Compound & Space group & Case & Method & Remark & Result \\
\hline
ZrO$_{2}$ in the monoclinic P21/c phase with cation-site fractions of 6.25% Ga and 6.25% Sc and a compensating O-site vacancy fraction of 3.12% & - & fully relaxed Zr$_{28}$Ga$_{2}$Sc$_{2}$O$_{62}$ supercell, one special quasi-random structure & r2SCAN meta-GGA & not checked against measurements & mean electronic dielectric constant 4.73 \\
low-density a-InGaZnO$_{4}$ (ρ = 5.53 g/cm³) & - & O atom (bonded to 2 In and 1 Ga; 2.74 Å from the defect) at interstitial H (charge -1; as H on metal; nearest metals In at 1.8 Å, In at 2.1 Å, Zn at 2.9 Å, In at 3.4 Å and In at 3.5 Å) & r2SCAN meta-GGA & not checked against measurements; a learned potential made the glass; usually not the lowest form at this charge; without the cell's charged background, about 0.2 eV higher per unit of positive charge; with the core hole its sign may differ & O 1s binding energy shift in the initial-state approximation, relative to the O mean in the pristine film -0.49 eV; O 1s BE shift (initial state only, same atom, defective minus pristine) -0.25 eV \\
bare GaN(10$\bar{1}$0) slab & - & etch step *NH + HF(g) → F (on 1 Ga) + *NH-H (HF splitting its H-F bond; once the site has reacted with 1 HF), supercell cross-section 0.99 nm² & r²SCAN+rVV10 & charges from the smooth valence density & net Bader charge on the atoms originating from the gas at the transition state -0.11 e; total Bader charge Q of the gas-derived atoms in the adsorbed-product structure -0.24 e \\
free pair of neutral cobalt and hafnium atoms & - & collision: head-on, energy: CM frame, electronic state: lowest found & scalar-relativistic CCSD(T) & not checked against measurements; lacks spin-orbit coupling, which matters here & turning-point distance for a collision energy of 3 eV 1.537 Å; turning-point distance for a collision energy of 10 eV 1.410 Å \\
AlMe3 adsorbed on amorphous Al2O3 with 7.2 F per nm² & - & intact molecule, surface coverage 0.90 nm^-2 & r²SCAN+rVV10 & partly dissociated, with a bond stretched by over 18%; one small patch, and a learned potential made the glass; the surface is metastable, as it has a lower form; at best metastable, as a reacted form is lower in r2SCAN+rVV10; a bond of the surface opens & shortest C-Al bond length between adsorbate and surface 2.01 Å; shortest Al-F bond length between adsorbate and surface 1.81 Å; maximum adsorption-induced Al–C bond length change 0.423 Å \\
Si & Fd$\bar{3}$m, #227 & uniaxial tension along [111] superimposed on a constant hydrostatic tensile stress of 2 GPa, other stress components relaxed, stress and strain relative to the hydrostatic state & r2SCAN meta-GGA & - & enthalpy change ΔH at a tensile strain of 1% 1.2 meV per atom; enthalpy change ΔH at a tensile strain of 2.5% 7.3 meV per atom; enthalpy change ΔH at a tensile strain of 5% 28.1 meV per atom; enthalpy change ΔH at a tensile strain of 7.5% 60.9 meV per atom; enthalpy change ΔH at a tensile strain of 10% 103.8 meV per atom; enthalpy change ΔH at a tensile strain of 12.5% 154.8 meV per atom \\
single aluminum atom adsorbed on the Al/Sc-terminated (111) facet of Al$_{3}$Sc in the L12 phase & - & non-reconstructed surface & RPBE & not checked against measurements & effective energy of formation at 300 °C with respect to the bulk stoichiometric crystal 0.31 eV \\
the gas-phase dissociation SO2F2⁻ → SO2F⁻ + F & - & - & ωB97M-V//ωB97X-D3(BJ) & not checked against measurements & reaction energy for dissociation at 0 K 1.86 eV \\
D022 NbAl$_{3}$ & - & - & PBEsol + Boltzmann transport with electron-phonon scattering & the same calculation in r2SCAN missed its lab check & ρ$_{a}$(295 K), phonon-limited 23.5 uOhm cm; electron-phonon resistivity at 295 K along [001] 19.4 uOhm cm; resistivity due to phonon scattering at T = 295 K (1/σ$_{avg}$, with σ averaged over directions) 22.0 uOhm cm; electron mean free path at 295 K, ρλ/ρ$_{ph}$ 32.4 nm \\
a-HfO$_{2}$-coated a-SiO$_{2}$ & - & O atom (bonded to 3 Hf at 1.92 to 2.13 Å; 3.9 Å from the defect's centre; 3.2 Å into the amorphous HfO2 from the interface) at an O vacancy (charge +2; 5.5 Å into the amorphous HfO2 from the interface) in a stack & HSE06 ΔSCF & atoms' shifts narrowly missed their lab check; one small model of the interface & O 1s CLS vs. mean BE inside defect-free a-HfO$_{2}$ 0.35 eV \\
Cu in place of one Si atom 2.5 Å below the Si-terminated tetragonal MoSi2(112) surface & - & - & rev-vdW-DF2 & - & height of the copper atom over the uppermost atoms of the pristine surface -2.46 Å; Cu displacement from the ideal lattice site 0.05 Å; shortest Cu–Si distance 2.32 Å; shortest Cu–Mo distance 2.64 Å; Bader net atomic charge Q(Cu) -0.21 e; max. host atom displacement 0.20 Å \\
Cu$_{2}$O(100) slab with 5.6 bridge-bonded OH per nm² (native Cu oxide model) & - & reaction Hf(NMe2)4 → Hf(NMe2)3* + NMe2* (Hf(NMe2)4 = tetrakis(dimethylamido)hafnium) at a full inhibitor layer of ethanol (bound by EtOH + OH* → C2H5O* + H2O; 5.6 per nm²), at a gas pressure of 10 Pa, in a 1.43 nm² simulation cell & transition-state theory on rev-vdW-DF2//r²SCAN+rVV10 & not checked against measurements; a surface atom is drawn up, over an unknown barrier; from a constrained structure, not a true saddle; with estimated vibrations & lg(k/s⁻¹) for the reaction starting from the adsorbed state, 250 °C -32.5 \\
gas-phase reaction AlCl2(SH) → AlCl2 + SH & - & - & a collision-limit estimate on CCSD(T)//PBE0-D3(BJ) & not checked against measurements & common logarithm of an upper bound on the high-pressure-limit rate constant in s⁻¹ at 200 °C -25.3; common logarithm of an upper bound on the high-pressure-limit rate constant in s⁻¹ at 300 °C -17.9; common logarithm of an upper bound on the high-pressure-limit rate constant in s⁻¹ at 400 °C -12.6 \\
process Ti(NH$_{3}$)F$_{2}$(a) → Ti(NH$_{2}$)(HF)F(a) at the N/Ti-terminated TiN(100) surface & - & - & harmonic transition-state theory on rev-vdW-DF2 & this method missed its lab check on barriers; probably too high; only an estimate, as no saddle converged & lg(k$_{fwd}$/s⁻¹) at 200 °C -8.7; lg(k$_{fwd}$/s⁻¹) at 300 °C -4.8; lg(k$_{fwd}$/s⁻¹) at 400 °C -2.0; 300 °C reverse rate constant, log10(k/s⁻¹) 7.2 \\
LuSi & Cmcm, #63 & lutetium-site vacancy & PBEsol + dilute-defect thermodynamics & the same calculation in r2SCAN missed its lab check on diffusion in compounds & effective formation energy at 300 °C in the stoichiometric crystal 2.25 eV; Arrhenius formation energy at 300 °C in Lu-rich material (0.2 at.% excess Lu) 4.52 eV; Arrhenius formation energy at 300 °C in Si-rich material (0.2 at.% excess Si) 0.98 eV \\
I⁺ fragment ion production via e⁻ + AsO$_{2}$I → AsO$_{2}$ + I⁺ + 2e⁻ in the gas phase & - & - & ωB97M-V//ωB97X-D3(BJ) & not checked against measurements & thermodynamic threshold energy at 0 K 11.73 eV \\
SiI$_{3}$OCH(CH$_{3}$)$_{2}$ adsorbate on (021)-oriented C49 TiSi$_{2}$ terminated by its Si plane (lattice constants a < c < b) & - & - & optB88-vdW//rev-vdW-DF2 & the same calculation in rev-vdW-DF2 missed its lab check & adsorption energy ΔE$_{ads}$ (exothermic negative) -0.92 eV; formation energy, gas references CH$_{4}$, H$_{2}$O, SiH$_{4}$, HI and H$_{2}$ -1.90 eV \\
diamond (C) & - & substitutional yttrium, ground-state configuration in each charge state & HSE06 hybrid DFT & - & change in defect formation energy at -1.5% volumetric strain under hydrostatic deformation, charge state 0 746 meV; change in defect formation energy at +1.5% volumetric strain under hydrostatic deformation, charge state 0 -732 meV; formation energy shift for q = 0 under -2% in-plane biaxial strain on (001), energetically preferred orientation 1684 meV; formation energy shift for q = 0 under +2% in-plane biaxial strain on (001), energetically preferred orientation -1786 meV; formation energy at -1% strain under [110] uniaxial stress relative to the unstrained crystal, charge state 0, energetically most favourable orientation 265 meV; formation energy at +1% strain under [110] uniaxial stress relative to the unstrained crystal, charge state 0, energetically most favourable orientation -594 meV \\
Ru(0001), with a quarter layer of O in hcp hollows (2×2) & - & surface Ru atom (bonded to 9 Ru, and to Cl of the adsorbate; 1.2 Å below the adsorbate-free surface's top heavy atom; one of 2 alike) beside the adsorbed product of the step TiCl4 → TiCl3* + Cl*, coverage 0.99 per nm² & r²SCAN ΔSCF on r²SCAN+rVV10 geometries & its lab check passed, but had no case like this; the product may have lower forms & Ru 3d5/2 core-level binding energy relative to E$_{F}$ (calibrated against one experimental peak) 279.60 eV; Ru 3d5/2 CLS relative to the substrate component -0.39 eV; initial-state part of BE(Ru 3d5/2) − BE(substrate Ru 3d5/2) -0.36 eV; screening component of the substrate-referenced ruthenium 3d5/2 binding-energy shift -0.03 eV \\
the reaction SiH3SiH2* → SiH3* + SiH2* on Sc/Si-terminated ScSi(010) (axes c < a < b) & - & - & r²SCAN+rVV10//rev-vdW-DF2 & the same calculation in rev-vdW-DF2 missed its lab check & reaction barrier measured from the adsorbed reactant 0.70 eV \\
C$_{2}$H$_{5}$* → C$_{2}$H$_{4}$* + H* step on the Si-terminated IrSi(011) slab (axes b < a < c) & - & - & harmonic transition-state theory on r²SCAN+rVV10//rev-vdW-DF2 & the same calculation in rev-vdW-DF2 missed its lab check on barriers & lg(k$_{fwd}$/s⁻¹) at 200 °C -0.5; lg(k$_{fwd}$/s⁻¹) at 300 °C 1.9; lg(k$_{fwd}$/s⁻¹) at 400 °C 3.5; log10 of the backward rate constant in site⁻¹ s⁻¹ at 300 °C and unit coverages 4.7 \\
AlH_ads → Al_ads + H_ads on the (111) surface of rhodium & - & - & optB88-vdW//rev-vdW-DF2 & the same calculation in rev-vdW-DF2 missed its lab check; an earlier saddle may be higher & reaction barrier measured from the adsorbed reactant 0.17 eV \\
amorphous SiO$_{2}$ surface with an OH density of 4.1 nm⁻² & - & reaction O-H* + RuO4 → O-RuO3(OH)* at a full inhibitor layer of methanesulfonic acid (bound by MeSO3H + OH* → CH3SO3* + H2O; 3.4 per nm²), at a gas pressure of 10 Pa, in a 1.45 nm² simulation cell & transition-state theory on optB88-vdW//r²SCAN+rVV10 & not checked against measurements; one patch of a glass that a learned potential made; the slab has a lower form; with estimated vibrations & lg(k/s⁻¹) for the reaction starting from the adsorbed state, 250 °C -6.1 \\
beta-Si$_{3}$N$_{4}$ & P6$_{3}$/m, #176 & substitutional phosphorus on the nitrogen site, charge state -1, total spin 1/2, N site with CN = 3 (avg. N–Si 1.74 Å), point group ≈ C1 & DD-PBE0 on HSE06 geometries & this charge is never the stable one & total nitrogen spin population 0.36 electrons; total phosphorus spin population 0.01 electrons; total silicon spin population 0.64 electrons \\
monoclinic ZrO$_{2}$ & P2$_{1}$/c, #14 & substitutional hafnium on the zirconium site neighboring interstitial hydrogen, charge -1, C1 symmetry, local vibrational mode: the 2nd highest of 3 & r2SCAN meta-GGA & - & harmonic frequency ω 1352 1/cm; harmonic frequency with the defect's H replaced by D 971 1/cm \\
reaction SiClI2* → SiI2* + Cl* on Si-terminated ZrSi2(021) (axes c < a < b) & - & - & RPBE//rev-vdW-DF2 & not checked against measurements & ΔE of reaction with adsorbates at infinite separation -0.75 eV \\
free pair of neutral cobalt and lutetium atoms & - & unrestricted formalism, lowest electronic state obtained & scalar-relativistic r²SCAN & - & difference between the numbers of majority- and minority-spin electrons at 0.9 Å 0.00; difference between the numbers of majority- and minority-spin electrons at 1 Å 0.00; difference between the numbers of majority- and minority-spin electrons at 1.1 Å 0.00; difference between the numbers of majority- and minority-spin electrons at 1.2 Å 0.00; difference between the numbers of majority- and minority-spin electrons at 1.4 Å 0.00; difference between the numbers of majority- and minority-spin electrons at 1.5 Å 0.00 \\
slab model of the orthorhombic Pca21 HfO$_{2}$ (001) surface (free-standing, 8 cation layers) & - & polar c axis, in-plane lattice parameters relaxed, as-cut surface areas, clean surfaces, faces labeled by the as-cut polarization & PBEsol on r²SCAN+rVV10 geometries & not checked against measurements & E(parent bulk) − E(monoclinic P21/c bulk) 60.0 meV per cation \\
AlN(10-10), with one OH on each top Al and one H on each top N, after adsorbing 8.6 HCl per nm² & - & reaction HCl(g) → HCl(surface, split or whole), 0.93 nm^2 surface supercell & RPBE//r²SCAN+rVV10 & not checked against measurements; a rebuilt layer, which a real surface needn't reach; the starting surface has a lower form & average ΔE of reaction over the coverage range from zero to the present coverage -0.71 eV; coverage-averaged reaction energy, 6.5 nm⁻² → this coverage -0.26 eV \\
ZrHfO$_{4}$ & Cmmm, #65 & substitutional bismuth on the zirconium site & HSE06 hybrid DFT & - & shortest Bi–O bond length, q = +1 2.08 Å; displacement of Bi from the lattice site in charge state +1 0.00 Å \\
Si0.5Ge0.5(100)-(2×1), with one H on each dimer atom & - & S atom (in F4S, which has no bond to the surface; bonded to 4 F) of reacted SF6 (split into F4S (with no bond to the surface) and 2 × F (on Si)), coverage 0.82 per nm² & PBEsol ΔSCF on r²SCAN+rVV10 geometries & its lab check passed, but had no case like this; one random arrangement of the alloy; other products may be lower; less sure, as electrons probably drifted into a level that the hole pulls down; a charge-transfer final state, so the main line may lie higher & S 2p3/2 binding energy (referenced to the vacuum level of the adsorbate-free surface, calibrated to one measured line) 173.52 eV \\
the reaction AlH3Cl* + RhCl2* → AlH2Cl* + RhHCl2* on Al/Rh-terminated RhAl(110) & - & - & harmonic transition-state theory on RPBE//rev-vdW-DF2 & only an estimate, as no saddle converged; further bonds break past the saddle & log10 of the forward rate coefficient in s⁻¹ per surface site at 200 °C, for unit coverages of the reactants 4.6; log10 of the forward rate coefficient in s⁻¹ per surface site at 300 °C, for unit coverages of the reactants 6.0; log10 of the forward rate coefficient in s⁻¹ per surface site at 400 °C, for unit coverages of the reactants 7.0; log10 of the backward rate constant in site⁻¹ s⁻¹ at 300 °C and unit coverages 3.1 \\